Relaxed structures from a DFT study of Mn substituting for Ti at the coincidence interface of C54 TiSi2(001) with Ti-terminated TiN(111)

They can include metastable forms and reference structures, such as a clean host or a free molecule. Learned potentials proposed many of the starting structures, and made any amorphous part.

A periodic cell (MnN57Si84Ti117, net moment 0.7 μB), relaxed in r2SCAN with the first 59 atoms held:
259
Lattice="11.873 4.1324 0 2.3153 12.3972 0 -0.4881 -0.3071 22.7451" pbc="T T T"
N 1.489 0.721 18.71
N 5.993 2.881 18.668
N 3.136 3.07 18.7
N 7.623 5.269 18.695
N 4.684 5.479 18.718
N 9.222 7.666 18.739
N 3.45 8.088 18.72
N 10.833 10.036 18.676
N 7.937 10.29 18.726
N 2.166 10.709 18.737
N 12.441 12.46 18.709
N 9.554 12.662 18.678
N 6.671 12.865 18.701
N 11.152 15.067 18.676
N 10.489 5.062 18.759
N 1.853 5.725 18.753
N 12.097 7.457 18.769
N 6.315 7.886 18.763
N 5.061 10.464 18.775
Ti 6.109 4.567 19.762
Ti 10.93 11.698 19.77
Ti 0.026 -0.016 19.913
Ti 4.564 2.109 19.883
Ti 1.655 2.391 19.912
Ti 8.968 4.285 19.94
Ti 7.717 6.919 19.888
Ti 4.81 7.104 19.927
Ti 12.232 9.164 19.925
Ti 9.324 9.356 19.869
Ti 3.497 9.743 19.923
Ti 8.077 11.992 19.931
Ti 5.141 12.143 19.874
Ti 12.467 14.15 19.894
Ti 9.672 14.332 19.906
Ti 3.227 4.673 19.955
Ti 10.572 6.721 20.025
Ti 1.941 7.447 19.95
Ti 6.492 9.552 20.028
Si 1.203 1.204 22.134
Si 3.486 2.709 22.093
Si 8.522 5.519 22.101
Si 6.182 6.657 22.086
Si 1.659 9.376 22.079
Si 10.833 9.557 22.088
Si 8.543 10.79 22.101
Si 3.856 11.013 22.117
Si 8.488 13.602 22.071
Si 10.798 15.091 22.109
Si 3.765 5.577 22.229
Si 1.316 6.602 22.236
Ti 6.071 3.892 22.257
Ti 1.279 3.96 22.319
Ti 10.782 3.991 22.339
Ti 3.899 8.213 22.34
Ti 8.494 8.15 22.325
Ti 6.212 12.269 22.303
Ti 10.915 12.4 22.256
Si 10.831 6.714 22.496
Si 6.184 9.599 22.482
Ti 5.417 2.254 1.53
Ti 12.555 14.657 1.538
Si 3.076 3.671 1.629
Si 7.857 3.656 1.598
Si 5.362 4.999 1.611
Ti 7.799 6.381 1.619
Si 3.031 9.107 1.64
Ti 10.18 10.52 1.601
Si 3.062 11.897 1.627
Si 12.607 11.919 1.603
Si 5.346 13.268 1.596
Si 10.11 13.264 1.586
Ti 0.706 2.228 1.719
Si 10.125 5.027 1.69
Ti 3.046 6.387 1.684
Si 5.479 7.767 1.709
Si 10.171 7.776 1.724
Si 7.802 9.116 1.716
Si 12.497 9.125 1.681
Ti 5.389 10.539 1.704
Si 7.843 11.871 1.652
Si 5.478 3.633 3.744
Si 10.206 11.936 3.741
Si 7.719 13.275 3.733
Si 12.48 13.282 3.744
Si 0.647 0.832 3.822
Ti 3.057 2.256 3.756
Si 10.236 3.637 3.774
Si 0.711 3.653 3.796
Si 3.021 4.993 3.792
Si 7.759 4.974 3.789
Ti 5.426 6.359 3.806
Ti 10.177 6.377 3.833
Si 3.073 7.778 3.802
Si 7.829 7.753 3.815
Si 5.389 9.123 3.81
Si 10.142 9.154 3.79
Ti 3.027 10.522 3.788
Ti 7.792 10.526 3.803
Ti 12.543 10.545 3.772
Si 5.438 11.943 3.799
Ti 10.136 14.655 3.755
Si 4.312 1.615 5.876
Si 1.836 2.907 5.897
Si 6.595 2.944 5.924
Ti 4.246 4.324 5.917
Ti 9.01 4.321 5.941
Si 1.881 5.727 5.893
Si 4.195 7.071 5.917
Ti 6.6 8.43 5.931
Ti 1.837 8.494 5.91
Ti 11.354 8.453 5.897
Si 9.002 9.819 5.909
Si 4.249 9.85 5.92
Si 6.556 11.187 5.902
Si 11.315 11.226 5.883
Ti 4.213 12.587 5.943
Ti 8.965 12.598 5.864
Si 11.385 14.003 5.911
Si 6.666 5.69 5.96
Si 11.423 5.703 5.956
Si 8.936 7.038 5.957
Si 13.66 15.341 5.957
Ti 1.887 4.306 7.995
Si 1.79 7.091 7.996
Si 11.304 7.102 8.038
Ti 4.209 8.465 8.043
Si 6.643 9.844 8.025
Si 11.349 9.86 7.979
Si 8.971 11.194 7.97
Ti 6.564 12.614 7.978
Si 9.025 13.956 8.005
Si 1.931 1.584 8.089
Si 4.212 2.946 8.079
Si 4.247 5.733 8.07
Si 9.043 5.703 8.112
Si 6.54 7.051 8.107
Ti 8.967 8.451 8.096
Si 1.912 9.872 8.125
Si 4.177 11.174 8.075
Ti 11.331 12.592 8.08
Si 11.279 15.315 8.091
Ti 6.601 4.311 8.171
Ti 11.42 4.33 8.151
Si 7.802 11.915 9.943
Si 12.468 9.047 9.961
Ti 0.567 2.252 10.131
Ti 5.565 2.257 10.109
Ti 2.872 6.319 10.101
Ti 10.184 10.51 10.112
Ti 5.486 10.558 10.132
Mn 12.537 14.823 10.068
Ti 7.765 6.252 10.194
Si 5.485 7.917 10.213
Si 2.921 3.52 10.326
Si 7.875 3.552 10.342
Si 10.126 7.876 10.336
Si 3.043 8.941 10.276
Si 7.836 9.126 10.349
Si 5.583 13.334 10.312
Si 10.2 5.005 10.366
Si 5.127 5.141 10.368
Si 3.342 11.918 10.353
Si 12.468 12.169 10.391
Si 10.047 13.094 10.378
Ti 12.172 9.1 12.414
Ti 8.098 11.942 12.415
Ti 4.444 2.151 12.529
Ti 8.984 4.333 12.534
Ti 3.293 4.786 12.516
Ti 10.586 6.662 12.498
Ti 4.843 7.082 12.493
Ti 1.978 7.415 12.515
Ti 6.439 9.499 12.517
Ti 3.586 9.846 12.524
Ti 5.147 12.14 12.537
Ti 12.563 14.093 12.537
Ti 9.682 14.371 12.516
Ti -0.075 0.024 12.555
Ti 1.652 2.382 12.56
Ti 6.189 4.511 12.553
Ti 7.728 6.959 12.639
Ti 9.338 9.302 12.568
Ti 10.944 11.738 12.557
N 2.986 1.411 13.734
N 0.12 1.659 13.731
N 4.622 3.82 13.706
N 1.73 4.061 13.665
N 6.222 6.203 13.73
N 3.339 6.44 13.722
N 10.725 8.367 13.709
N 4.943 8.805 13.692
N 2.095 9.055 13.699
N 12.347 10.772 13.669
N 9.44 10.992 13.701
N 6.573 11.204 13.674
N 3.663 11.462 13.743
N 11.061 13.4 13.717
N 8.175 13.603 13.685
N 12.67 15.767 13.731
N 7.509 3.596 13.761
N 9.106 5.997 13.752
N 7.832 8.617 13.766
Ti 5.981 2.875 14.924
Ti 3.106 3.095 14.941
Ti 4.728 5.487 14.939
Ti 1.837 5.699 14.908
Ti 12.1 7.45 14.926
Ti 3.455 8.102 14.936
Ti 10.847 10.056 14.913
Ti 7.94 10.28 14.933
Ti 5.068 10.484 14.937
Ti 2.192 10.703 14.948
Ti 12.46 12.451 14.93
Ti 9.561 12.66 14.913
Ti 6.679 12.869 14.913
Ti 11.181 15.052 14.947
Ti 1.49 0.703 14.953
Ti 10.481 5.054 14.96
Ti 7.604 5.271 14.964
Ti 9.225 7.672 14.968
Ti 6.325 7.884 14.964
N -0.009 -0.015 16.235
N 4.484 2.144 16.199
N 1.605 2.379 16.224
N 8.994 4.334 16.226
N 6.097 4.545 16.209
N 3.213 4.767 16.209
N 10.611 6.721 16.231
N 7.723 6.943 16.236
N 4.827 7.159 16.224
N 1.957 7.374 16.209
N 12.218 9.114 16.207
N 9.333 9.328 16.217
N 6.446 9.544 16.23
N 3.572 9.764 16.227
N 10.946 11.718 16.195
N 8.057 11.938 16.203
N 5.186 12.15 16.218
N 12.569 14.117 16.219
N 9.677 14.324 16.2
Ti 2.984 1.426 17.488
Ti 0.115 1.659 17.527
Ti 7.493 3.606 17.466
Ti 4.591 3.825 17.471
Ti 1.724 4.047 17.512
Ti 9.11 5.998 17.52
Ti 6.206 6.224 17.485
Ti 3.335 6.426 17.503
Ti 10.727 8.382 17.506
Ti 7.818 8.601 17.524
Ti 4.95 8.83 17.533
Ti 2.059 9.043 17.496
Ti 12.337 10.777 17.473
Ti 9.438 10.982 17.463
Ti 6.563 11.204 17.51
Ti 3.682 11.434 17.497
Ti 11.063 13.391 17.467
Ti 8.185 13.602 17.471
Ti 12.684 15.787 17.514

A periodic cell (MnN57Si84Ti117, net moment 0.5 μB), relaxed in r2SCAN with the first 59 atoms held:
259
Lattice="11.873 4.1324 0 2.3153 12.3972 0 -0.4881 -0.3071 22.7451" pbc="T T T"
N 1.489 0.721 18.71
N 5.993 2.881 18.668
N 3.136 3.07 18.7
N 7.623 5.269 18.695
N 4.684 5.479 18.718
N 9.222 7.666 18.739
N 3.45 8.088 18.72
N 10.833 10.036 18.676
N 7.937 10.29 18.726
N 2.166 10.709 18.737
N 12.441 12.46 18.709
N 9.554 12.662 18.678
N 6.671 12.865 18.701
N 11.152 15.067 18.676
N 10.489 5.062 18.759
N 1.853 5.725 18.753
N 12.097 7.457 18.769
N 6.315 7.886 18.763
N 5.061 10.464 18.775
Ti 6.109 4.567 19.762
Ti 10.93 11.698 19.77
Ti 0.026 -0.016 19.913
Ti 4.564 2.109 19.883
Ti 1.655 2.391 19.912
Ti 8.968 4.285 19.94
Ti 7.717 6.919 19.888
Ti 4.81 7.104 19.927
Ti 12.232 9.164 19.925
Ti 9.324 9.356 19.869
Ti 3.497 9.743 19.923
Ti 8.077 11.992 19.931
Ti 5.141 12.143 19.874
Ti 12.467 14.15 19.894
Ti 9.672 14.332 19.906
Ti 3.227 4.673 19.955
Ti 10.572 6.721 20.025
Ti 1.941 7.447 19.95
Ti 6.492 9.552 20.028
Si 1.203 1.204 22.134
Si 3.486 2.709 22.093
Si 8.522 5.519 22.101
Si 6.182 6.657 22.086
Si 1.659 9.376 22.079
Si 10.833 9.557 22.088
Si 8.543 10.79 22.101
Si 3.856 11.013 22.117
Si 8.488 13.602 22.071
Si 10.798 15.091 22.109
Si 3.765 5.577 22.229
Si 1.316 6.602 22.236
Ti 6.071 3.892 22.257
Ti 1.279 3.96 22.319
Ti 10.782 3.991 22.339
Ti 3.899 8.213 22.34
Ti 8.494 8.15 22.325
Ti 6.212 12.269 22.303
Ti 10.915 12.4 22.256
Si 10.831 6.714 22.496
Si 6.184 9.599 22.482
Ti 5.421 2.25 1.531
Ti 12.558 14.655 1.538
Si 3.078 3.662 1.634
Si 7.861 3.653 1.598
Si 5.365 4.995 1.609
Ti 7.801 6.38 1.623
Si 3.034 9.106 1.641
Ti 10.184 10.517 1.6
Si 3.066 11.894 1.627
Si 12.61 11.915 1.602
Si 5.344 13.268 1.599
Si 10.113 13.262 1.586
Ti 0.706 2.225 1.717
Si 10.128 5.025 1.692
Ti 3.05 6.382 1.685
Si 5.481 7.766 1.706
Si 10.173 7.772 1.724
Si 7.804 9.119 1.721
Si 12.5 9.119 1.683
Ti 5.394 10.539 1.707
Si 7.852 11.868 1.652
Si 5.489 3.628 3.745
Si 10.22 11.929 3.736
Si 7.723 13.269 3.738
Si 12.493 13.279 3.743
Si 0.655 0.829 3.819
Ti 3.072 2.242 3.771
Si 0.725 3.644 3.796
Si 10.242 3.632 3.777
Si 3.037 4.984 3.793
Si 7.768 4.969 3.791
Ti 5.439 6.355 3.798
Ti 10.187 6.373 3.837
Si 3.089 7.773 3.797
Si 7.839 7.754 3.82
Si 5.401 9.121 3.813
Si 10.159 9.15 3.785
Ti 3.037 10.52 3.79
Ti 7.799 10.534 3.815
Ti 12.559 10.539 3.773
Si 5.454 11.943 3.809
Ti 10.146 14.647 3.756
Si 4.335 1.594 5.924
Si 1.849 2.888 5.899
Si 6.592 2.925 5.913
Ti 4.257 4.298 5.92
Ti 9.012 4.311 5.946
Si 1.897 5.711 5.893
Si 4.215 7.059 5.91
Ti 11.366 8.438 5.895
Ti 1.857 8.48 5.902
Ti 6.619 8.452 5.944
Si 9.008 9.806 5.896
Si 4.273 9.858 5.908
Si 11.331 11.22 5.88
Ti 4.218 12.575 5.944
Ti 8.985 12.598 5.857
Si 11.399 13.997 5.906
Si 6.673 5.696 5.958
Si 11.434 5.688 5.961
Si 8.947 7.03 5.96
Si 6.561 11.211 5.952
Si 13.67 15.335 5.953
Si 9.059 11.172 7.931
Ti 1.91 4.285 7.994
Si 1.82 7.066 7.993
Si 11.326 7.09 8.048
Ti 4.251 8.457 8.024
Si 6.661 9.843 8.044
Si 11.375 9.845 7.975
Mn 6.561 12.637 7.96
Si 9.042 13.943 8.006
Si 1.964 1.55 8.093
Si 4.226 2.948 8.08
Si 4.27 5.727 8.057
Si 9.055 5.704 8.115
Si 6.556 7.051 8.104
Ti 8.987 8.454 8.09
Si 1.925 9.835 8.097
Si 4.197 11.164 8.066
Ti 11.361 12.588 8.077
Si 11.301 15.314 8.105
Ti 6.599 4.304 8.156
Ti 11.435 4.313 8.164
Si 7.799 11.925 9.835
Si 12.491 9.058 9.953
Ti 0.616 2.238 10.129
Ti 5.57 2.256 10.097
Ti 2.907 6.298 10.1
Ti 10.162 10.511 10.09
Ti 5.509 10.572 10.12
Ti 7.786 6.29 10.197
Si 5.5 7.94 10.222
Si 3.038 8.931 10.223
Ti 12.58 14.743 10.193
Si 2.937 3.512 10.327
Si 7.841 3.594 10.335
Si 10.165 7.877 10.322
Si 7.84 9.152 10.347
Si 3.303 11.826 10.344
Si 12.481 11.952 10.338
Si 10.107 13.12 10.336
Si 5.569 13.338 10.271
Si 10.203 5.045 10.37
Si 5.161 5.145 10.358
Ti 12.168 9.115 12.402
Ti 8.077 11.942 12.358
Ti 4.446 2.148 12.515
Ti 8.992 4.331 12.533
Ti 3.293 4.787 12.515
Ti 10.586 6.673 12.503
Ti 4.842 7.084 12.49
Ti 1.98 7.425 12.508
Ti 6.426 9.494 12.512
Ti 3.56 9.859 12.489
Ti 10.937 11.745 12.537
Ti 5.135 12.144 12.505
Ti 9.691 14.377 12.49
Ti -0.083 0.028 12.556
Ti 1.647 2.393 12.572
Ti 6.193 4.511 12.552
Ti 7.724 6.956 12.646
Ti 9.332 9.308 12.555
Ti 12.556 14.1 12.648
N 2.985 1.411 13.722
N 0.117 1.667 13.735
N 4.623 3.817 13.7
N 1.727 4.071 13.662
N 6.22 6.202 13.73
N 3.337 6.443 13.719
N 10.722 8.374 13.704
N 4.934 8.807 13.683
N 2.101 9.054 13.72
N 12.343 10.779 13.666
N 9.432 10.999 13.681
N 6.565 11.207 13.655
N 3.658 11.464 13.735
N 11.044 13.395 13.736
N 8.171 13.597 13.665
N 7.511 3.595 13.759
N 9.106 6 13.756
N 7.827 8.62 13.758
N 12.671 15.784 13.764
Ti 1.49 0.707 14.948
Ti 5.979 2.873 14.915
Ti 3.106 3.096 14.939
Ti 4.728 5.487 14.937
Ti 1.836 5.701 14.905
Ti 12.1 7.46 14.927
Ti 3.454 8.106 14.936
Ti 10.843 10.059 14.904
Ti 7.935 10.283 14.921
Ti 5.064 10.485 14.922
Ti 12.456 12.44 14.944
Ti 9.551 12.662 14.904
Ti 6.674 12.869 14.899
Ti 10.479 5.062 14.966
Ti 7.601 5.272 14.964
Ti 9.222 7.68 14.966
Ti 6.323 7.887 14.96
Ti 2.196 10.706 14.964
Ti 11.172 15.054 14.963
N -0.008 -0.01 16.238
N 4.483 2.143 16.193
N 1.604 2.381 16.222
N 8.992 4.338 16.23
N 6.094 4.544 16.206
N 3.212 4.768 16.206
N 10.609 6.726 16.231
N 7.721 6.945 16.234
N 4.828 7.158 16.224
N 1.958 7.374 16.211
N 12.216 9.118 16.207
N 9.33 9.332 16.212
N 6.444 9.547 16.224
N 3.576 9.764 16.228
N 10.938 11.718 16.194
N 8.052 11.938 16.197
N 5.186 12.151 16.211
N 12.567 14.118 16.226
N 9.67 14.322 16.2
Ti 2.984 1.427 17.486
Ti 0.115 1.661 17.528
Ti 7.49 3.607 17.467
Ti 4.591 3.825 17.469
Ti 1.724 4.048 17.512
Ti 9.108 6 17.521
Ti 6.206 6.225 17.486
Ti 3.334 6.426 17.502
Ti 10.725 8.383 17.504
Ti 7.817 8.603 17.522
Ti 4.951 8.83 17.531
Ti 2.059 9.043 17.499
Ti 12.335 10.777 17.472
Ti 9.437 10.982 17.46
Ti 6.561 11.205 17.506
Ti 3.684 11.435 17.496
Ti 11.061 13.391 17.469
Ti 8.183 13.602 17.467
Ti 12.684 15.789 17.518

A periodic cell (MnN57Si84Ti117, net moment 5.8 μB), relaxed in r2SCAN with the first 59 atoms held:
259
Lattice="11.873 4.1324 0 2.3153 12.3972 0 -0.4881 -0.3071 22.7451" pbc="T T T"
N 1.489 0.721 18.71
N 5.993 2.881 18.668
N 3.136 3.07 18.7
N 7.623 5.269 18.695
N 4.684 5.479 18.718
N 9.222 7.666 18.739
N 3.45 8.088 18.72
N 10.833 10.036 18.676
N 7.937 10.29 18.726
N 2.166 10.709 18.737
N 12.441 12.46 18.709
N 9.554 12.662 18.678
N 6.671 12.865 18.701
N 11.152 15.067 18.676
N 10.489 5.062 18.759
N 1.853 5.725 18.753
N 12.097 7.457 18.769
N 6.315 7.886 18.763
N 5.061 10.464 18.775
Ti 6.109 4.567 19.762
Ti 10.93 11.698 19.77
Ti 0.026 -0.016 19.913
Ti 4.564 2.109 19.883
Ti 1.655 2.391 19.912
Ti 8.968 4.285 19.94
Ti 7.717 6.919 19.888
Ti 4.81 7.104 19.927
Ti 12.232 9.164 19.925
Ti 9.324 9.356 19.869
Ti 3.497 9.743 19.923
Ti 8.077 11.992 19.931
Ti 5.141 12.143 19.874
Ti 12.467 14.15 19.894
Ti 9.672 14.332 19.906
Ti 3.227 4.673 19.955
Ti 10.572 6.721 20.025
Ti 1.941 7.447 19.95
Ti 6.492 9.552 20.028
Si 1.203 1.204 22.134
Si 3.486 2.709 22.093
Si 8.522 5.519 22.101
Si 6.182 6.657 22.086
Si 1.659 9.376 22.079
Si 10.833 9.557 22.088
Si 8.543 10.79 22.101
Si 3.856 11.013 22.117
Si 8.488 13.602 22.071
Si 10.798 15.091 22.109
Si 3.765 5.577 22.229
Si 1.316 6.602 22.236
Ti 6.071 3.892 22.257
Ti 1.279 3.96 22.319
Ti 10.782 3.991 22.339
Ti 3.899 8.213 22.34
Ti 8.494 8.15 22.325
Ti 6.212 12.269 22.303
Ti 10.915 12.4 22.256
Si 10.831 6.714 22.496
Si 6.184 9.599 22.482
Ti 5.418 2.252 1.53
Ti 12.556 14.656 1.538
Si 3.078 3.668 1.629
Si 7.859 3.656 1.597
Si 5.363 4.997 1.61
Ti 7.8 6.381 1.619
Si 3.032 9.107 1.64
Ti 10.18 10.519 1.603
Si 3.063 11.897 1.628
Si 12.607 11.918 1.603
Si 5.345 13.268 1.597
Si 10.111 13.263 1.586
Ti 0.706 2.228 1.72
Si 10.126 5.026 1.691
Ti 3.046 6.386 1.683
Si 5.478 7.766 1.708
Si 10.171 7.774 1.725
Si 7.803 9.116 1.715
Si 12.5 9.123 1.685
Ti 5.391 10.539 1.703
Si 7.843 11.871 1.652
Si 5.482 3.63 3.744
Si 10.209 11.937 3.741
Si 7.721 13.275 3.734
Si 12.483 13.282 3.745
Si 0.646 0.831 3.824
Ti 3.058 2.255 3.758
Si 10.236 3.635 3.776
Si 0.713 3.651 3.802
Si 3.024 4.991 3.791
Si 7.763 4.973 3.789
Ti 5.429 6.357 3.801
Ti 10.181 6.375 3.835
Si 3.075 7.778 3.797
Si 7.832 7.752 3.814
Si 5.392 9.123 3.809
Si 10.144 9.149 3.791
Ti 3.029 10.521 3.788
Ti 7.796 10.525 3.802
Ti 12.545 10.545 3.775
Si 5.437 11.942 3.798
Ti 10.138 14.655 3.752
Si 4.312 1.611 5.877
Si 1.837 2.903 5.903
Si 6.598 2.939 5.919
Ti 4.25 4.322 5.914
Ti 9.009 4.32 5.946
Si 1.887 5.72 5.895
Si 4.195 7.066 5.908
Ti 6.605 8.43 5.929
Ti 1.842 8.484 5.905
Ti 11.349 8.451 5.903
Si 4.256 9.849 5.913
Si 9.007 9.823 5.913
Si 6.557 11.188 5.902
Si 11.311 11.221 5.89
Ti 4.214 12.585 5.944
Ti 8.97 12.596 5.866
Si 11.382 14.003 5.906
Si 6.668 5.694 5.955
Si 11.424 5.7 5.963
Si 8.942 7.04 5.954
Si 13.665 15.34 5.956
Ti 1.87 4.309 7.998
Si 1.784 7.068 8.001
Si 11.301 7.107 8.046
Ti 4.23 8.455 8.025
Si 6.664 9.856 8.022
Si 11.353 9.869 8.002
Si 8.968 11.191 7.99
Ti 6.58 12.61 7.979
Si 9.025 13.942 8.008
Si 1.931 1.573 8.106
Si 4.208 2.947 8.079
Si 4.257 5.729 8.061
Si 9.041 5.712 8.109
Si 6.553 7.055 8.105
Ti 8.967 8.459 8.089
Si 1.904 9.846 8.097
Si 4.188 11.176 8.071
Ti 11.351 12.592 8.07
Si 11.286 15.319 8.099
Ti 6.594 4.318 8.153
Ti 11.413 4.322 8.162
Si 12.521 9.106 9.982
Mn 10.166 10.517 10.041
Si 7.784 11.935 9.962
Ti 5.564 2.249 10.105
Ti 0.573 2.294 10.137
Ti 2.916 6.328 10.107
Ti 5.494 10.574 10.126
Ti 7.804 6.328 10.199
Si 5.486 7.937 10.215
Si 3.021 8.957 10.221
Ti 12.535 14.717 10.196
Si 2.936 3.531 10.318
Si 7.831 3.614 10.334
Si 10.188 7.978 10.326
Si 7.861 9.238 10.325
Si 3.278 11.833 10.35
Si 12.461 11.882 10.315
Si 10.083 13.045 10.331
Si 5.565 13.333 10.302
Si 10.202 5.031 10.372
Si 5.158 5.145 10.36
Ti 12.177 9.102 12.421
Ti 8.082 11.943 12.414
Ti 4.449 2.146 12.529
Ti 8.991 4.331 12.535
Ti 3.295 4.788 12.517
Ti 10.584 6.682 12.487
Ti 4.846 7.084 12.493
Ti 1.976 7.426 12.502
Ti 9.343 9.312 12.544
Ti 6.436 9.497 12.503
Ti 3.564 9.856 12.492
Ti 10.946 11.734 12.526
Ti 5.136 12.14 12.528
Ti 9.699 14.368 12.476
Ti -0.083 0.028 12.566
Ti 1.65 2.384 12.562
Ti 6.193 4.508 12.553
Ti 7.726 6.952 12.653
Ti 12.563 14.103 12.656
N 2.985 1.413 13.729
N 0.117 1.669 13.733
N 4.624 3.818 13.702
N 1.731 4.064 13.666
N 6.222 6.2 13.73
N 3.339 6.441 13.718
N 10.721 8.373 13.707
N 4.94 8.806 13.683
N 2.105 9.051 13.722
N 12.345 10.776 13.667
N 9.443 10.994 13.677
N 6.567 11.204 13.668
N 3.657 11.46 13.741
N 11.048 13.386 13.728
N 8.178 13.598 13.675
N 7.514 3.588 13.757
N 9.109 5.998 13.756
N 7.836 8.621 13.751
N 12.671 15.781 13.766
Ti 5.983 2.869 14.915
Ti 3.107 3.094 14.94
Ti 4.732 5.485 14.938
Ti 1.837 5.704 14.905
Ti 12.098 7.458 14.925
Ti 3.456 8.102 14.935
Ti 10.844 10.06 14.909
Ti 7.944 10.278 14.923
Ti 5.069 10.482 14.924
Ti 12.461 12.435 14.943
Ti 9.56 12.657 14.905
Ti 6.675 12.869 14.911
Ti 1.492 0.705 14.952
Ti 10.48 5.061 14.965
Ti 7.601 5.269 14.964
Ti 9.226 7.676 14.965
Ti 6.326 7.886 14.96
Ti 2.197 10.705 14.968
Ti 11.173 15.051 14.964
N -0.009 -0.011 16.24
N 4.484 2.143 16.197
N 1.604 2.381 16.223
N 8.993 4.335 16.23
N 6.096 4.543 16.207
N 3.213 4.768 16.207
N 10.611 6.724 16.232
N 7.723 6.944 16.234
N 4.831 7.158 16.223
N 1.961 7.372 16.212
N 12.218 9.116 16.207
N 9.332 9.331 16.213
N 6.446 9.545 16.224
N 3.577 9.762 16.23
N 10.941 11.717 16.195
N 8.055 11.936 16.201
N 5.186 12.15 16.214
N 12.568 14.116 16.227
N 9.672 14.321 16.201
Ti 2.985 1.427 17.488
Ti 0.115 1.66 17.528
Ti 7.491 3.607 17.466
Ti 4.592 3.824 17.47
Ti 1.724 4.047 17.512
Ti 9.108 5.999 17.52
Ti 6.207 6.225 17.486
Ti 3.335 6.426 17.502
Ti 10.725 8.383 17.504
Ti 7.819 8.603 17.522
Ti 4.952 8.829 17.532
Ti 2.058 9.042 17.499
Ti 12.336 10.776 17.471
Ti 9.437 10.982 17.463
Ti 6.562 11.204 17.507
Ti 3.684 11.435 17.498
Ti 11.062 13.39 17.468
Ti 8.184 13.602 17.468
Ti 12.685 15.788 17.52
